{"formula": "PtBi₃Te", "sg": "P2₁/m", "xc": "r2SCAN+rVV10", "average Pt Bader charge [e]": -0.86, "average Bi Bader charge [e]": 0.46, "average Te Bader charge [e]": -0.54}
{"formula": "Ca₂RhIn₈", "sg": "P4/mmm", "xc": "r2SCAN", "average Ca Bader charge [e]": 1.29, "average Rh Bader charge [e]": -1.00, "average In Bader charge [e]": -0.20}